Simulation summary

* rutile SnO2 in P42/mnm, N on O's site next to Ta on Sn's site, charge 0: r2SCAN (remark: such values missed their lab check, which had only other elements) initial-state Sn 3d binding-energy shift from the perfect crystal (one atom 2.5 Å from the defect's centre) 0.01 eV, initial-state Sn 3d binding-energy shift from the perfect crystal (one atom 2.8 Å from the defect's centre) -0.19 eV, initial-state Sn 3d binding-energy shift from the perfect crystal (one atom 4.1 Å from the defect's centre) 0.09 eV